Compound  Space group  System  observed  Functional  Remark  Result
Cu3Sn  P63/mmc  -  -  DFT (r2SCAN)  -  lattice constant a 5.507 Å; lattice constant c 4.276 Å
AlTi2N MAX phase  -  Zn replacing Al, 12.5% Zn doping  -  DFT (PBEsol)  -  lattice constant a 2.966 Å; lattice constant c 13.51 Å; mean distance from the doped site to its 12 nearest neighbours 2.887 Å; change in volume per atom -0.023 %
GeSi5  P3m1  Ga substituting for Ge (site 2 of 2), 1 in 6  -  DFT (PBE)  -  lattice constant a 3.874 Å; lattice constant c 19.27 Å; mean distance from the doped site to its 4 nearest neighbours 2.397 Å; change in volume per atom 0.022 %
monoclinic CuLiO2  C2/m  -  -  DFT (PBE)  -  lattice constant a 5.894 Å; lattice constant b 2.729 Å; lattice constant c 5.554 Å; density 4.332 g/cm³; mean distance to the nearest neighbour 1.925 Å; mean distance from Li to its 6 nearest neighbours 2.157 Å
monoclinic Sc6YN7  C2/m  -  -  DFT (r2SCAN)  -  lattice constant a 14.09 Å; lattice constant b 3.230 Å; lattice constant c 7.921 Å; β of the conventional cell 112.0 °
cubic TiZrBa2O6  Fm-3m  -  -  DFT (PBEsol)  -  lattice constant a 8.146 Å
trigonal HgCd2SeTe2  P3m1  Mn replacing Cd (next to 1 Se and 3 Te), substituted fraction x = 1/8  -  DFT (r2SCAN)  -  lattice constant a 4.546 Å; lattice constant c 11.08 Å; mean distance from the doped site to its 4 nearest neighbours 2.680 Å; change in volume per atom -0.955 %
trigonal Mg3S2Se  P3m1  Au replacing Mg (next to 3 S and 1 Se), substituted fraction x = 1/12  -  DFT (PBEsol)  -  lattice constant a 4.041 Å; lattice constant c 10.02 Å; mean distance from the doped site to its 4 nearest neighbours 2.503 Å; change in volume per atom -0.272 %
orthorhombic Al6TaTi  Cmmm  Nb replacing Ta, substituted fraction x = 1/4  -  DFT (r2SCAN)  -  lattice constant a 5.409 Å; lattice constant b 8.559 Å; lattice constant c 5.408 Å; mean distance from the doped site to its 12 nearest neighbours 2.817 Å; change in volume per atom 0.087 %
GeSb2Te4  R3m  -  GeSb2Te4 (stable, layered, R-3m): density 6.467 g/cm³ (calculated from lattice parameters)  rev-vdW-DF2  -  lattice constant a 4.283 Å; lattice constant c 41.23 Å; density 6.288 g/cm³; mean distance to the nearest neighbour 2.993 Å; mean spacing of the layers 13.74 Å
rhombohedral InGaO3  R-3  -  -  DFT (PBE)  -  lattice constant a 5.296 Å; lattice constant c 14.29 Å; density 6.673 g/cm³; mean distance to the nearest neighbour 2.009 Å; mean distance from In to its 6 nearest neighbours 2.219 Å
GaAs  -  Ge replacing Ga, 3.7% Ge doping  -  DFT (r2SCAN)  -  lattice constant a 5.684 Å; mean distance from the doped site to its 4 nearest neighbours 2.492 Å; change in volume per atom 0.796 %
Hf3S5Te  Cm  -  -  PBE+D3(BJ)  -  lattice constant a 13.65 Å; lattice constant b 3.636 Å; lattice constant c 8.734 Å; density 6.570 g/cm³; mean distance to the nearest neighbour 2.554 Å; β of the conventional cell 106.2 °
Hg6Si2O7  C2/m  Pb substituting for Hg (site 2 of 2), 1 in 12  -  DFT (PBEsol)  doubtful  lattice constant a 12.09 Å; lattice constant b 7.625 Å; mean distance from the doped site to its nearest neighbour 2.287 Å; change in volume per atom 0.391 %
Al2MnO4 spinel  -  Bi replacing Mn, substituted fraction x = 1/8  -  DFT (r2SCAN)  -  lattice constant a 8.258 Å; mean distance from the doped site to its 4 nearest neighbours 2.203 Å; change in volume per atom 2.538 %
trigonal SnSi4C5  P3m1  -  -  DFT (r2SCAN)  -  lattice constant a 3.176 Å; lattice constant c 13.07 Å